DFT results

formula & symmetry & case & theory & result \\
\hline
MnRhCoSi & F-43m & (110) surface, 4.1 Å film & DFT-r2SCAN & density of states N(E) averaged over approximately E_F ± 0.2 eV 0.573 states/eV per atom; spin polarization near the Fermi level -12.80 %; maximum local spin moment 3.939 μB \\
tetragonal Ti4RhCo & P4/mmm, No. 123 & - & DFT-HSE06 & density of states N(E) averaged over approximately E_F ± 0.2 eV 0.480 states/eV per atom; spin polarization near the Fermi level 13.06 %; maximum local spin moment 1.615 μB \\
monoclinic TaMoSe3Te & Cm, No. 8 & ultrathin sheet, 2L & rVV10 & density of states N(E) averaged over approximately E_F ± 0.2 eV 0.327 states/eV per atom \\
TiPt5 & - & (100) film, about 10 Å thick, with Ir for the outermost Pt & DFT-PBEsol & density of states N(E) averaged over approximately E_F ± 0.2 eV 1.178 states/eV per atom \\